| Crystal | Space group | Method | 5d orbital population per Hf atom (occupied states) | Occupied Hf 5d band center relative to the Fermi level [eV] | 4d orbital population per Ru atom (occupied states) | Occupied Ru 4d band center relative to the Fermi level [eV] | 4s orbital population per Ga atom (occupied states) | Occupied Ga 4s band center relative to the Fermi level [eV] |
|---|---|---|---|---|---|---|---|---|
| Hf3Ru4Ga | Pmmm | r²SCAN | 2.8 | -2.77 | 7.4 | -2.35 | 1.0 | -7.23 |